[GGA-PBEsol] rhombohedral LuBSe3 (No. 167): bulk modulus = 61 GPa
[MACE-MPA-0 (machine-learned potential)] cubic TaNb (No. 221): bulk modulus = 174 GPa